[DFT (PBEsol)] Mg2Cd3S3Se2 (R3m, No. 160): electron band mass = 0.14 m0
[SevenNet-0 (machine-learned potential)] FeCu4Pd4 (I4/mmm, No. 139): elastic stiffness c44 = 54.72 GPa, frequency of the highest optical mode at Γ in the computed cell = 215.9 cm^-1, Poisson's ratio νH in the Hill approximation = 0.382, longitudinal sound velocity vl (polycrystalline) = 4.253 km/s, polycrystalline shear wave velocity = 1.861 km/s, θD from the mean sound velocity = 263.2 K